a shorted capacitor of wurtzite Al0.67Sc0.33N (0001) on Mo(110) and under W(110), 8 cation planes thick, ordered alloy with zigzag chains of the rarer cation, bcc Mo and bcc W strained to fit the film, abrupt single-domain model, polarized toward the top interface, at the interface that the polarization points away from | r2SCAN+rVV10 (remark: not checked against measurements) | area-normalised count of contacts from film nitrogen to electrode molybdenum: 19.3 per nm² | d_min(N_film–Mo_electrode): 2.06 angstrom | mean contact distance d(N_film–Mo_electrode): 2.32 angstrom | area-normalised count of contacts from film aluminum to electrode molybdenum: 13.3 per nm² | d_min(Al_film–Mo_electrode): 2.66 angstrom | mean contact distance d(Al_film–Mo_electrode): 2.92 angstrom